## MgTa2O6(100) (P42/mnm) covered by Mo5Si3(100) (I4/mcm)
r2SCAN+rVV10 results
closest atomic contact across the interface: 1.99 Å
potential step due to the interface dipole: -0.99 eV

## P63/mmc Re(10-10) on Pnma Ca2Si(001)
r2SCAN+rVV10 results
closest atomic contact across the interface: 2.42 Å
potential step due to the interface dipole: 2.06 eV

## SrAu2O4(112) (I41/a) covered by NbRu(110) (P4/mmm)
r2SCAN+rVV10 results
closest atomic contact across the interface: 1.87 Å
potential step due to the interface dipole: -1.35 eV

## InSb(110) (F-43m) covered by ZrS(001) (P4/nmm)
r2SCAN+rVV10 results
closest atomic contact across the interface: 2.99 Å
potential step due to the interface dipole: -1.21 eV